When the Pd₂Ga/ZnO(0001) interface is calculated with r2SCAN with HSE06 band edges (remark: this method failed its lab check), the electron barrier height is -0.04 eV and the hole barrier height is 2.54 eV.
We ran r2SCAN with HSE06 band edges on the Mg₂Au/6H-SiC(0001) interface (remark: this method failed its lab check) and found that its electron barrier height is 0.98 eV and its hole barrier height is 1.93 eV.